crystal  symmetry  case  functional  remark  initial-state Si 2p binding-energy shift from the perfect crystal (one atom 3.8 Å from the defect's centre) [eV]  initial-state Si 2p binding-energy shift from the perfect crystal (mean over 2 atoms 3.9 Å from the defect's centre) [eV]  initial-state C 1s binding-energy shift from the perfect crystal (one atom 3.9 Å from the defect's centre) [eV]  initial-state C 1s binding-energy shift from the perfect crystal (mean over 2 atoms 4.0 Å from the defect's centre) [eV]
4H-SiC  P63mc  F on C's site next to Ge on Si's site, 4H polytype, charge +3, on the C site with 4 Si at 1.88 to 1.90 Å and the Si site with 4 C at 1.89 to 1.90 Å  r2SCAN  such values missed their lab check  1.02  1.05  1.22  1.40